{"compound": "TiNbRu₄Rh₂Al₄", "space_group": "No. 12", "method": "vdW-DF-cx", "remark": "doubtful: it includes the strain energy of another functional's geometry", "enthalpy of mixing ΔH_mix from the Cmmm end members TiRu₂RhAl₂ and NbRu₂RhAl₂ [meV per atom]": -8.214}